Computed values

We ran r²SCAN on tetragonal BGaN$_2$ (P$\bar{4}$m2, tetragonal) (remark: doubtful: the cell and its end members may not have kept one structure) and found that its mixing energy relative to GaN and BN in the F$\bar{4}$3m structure is 348.9 meV per atom.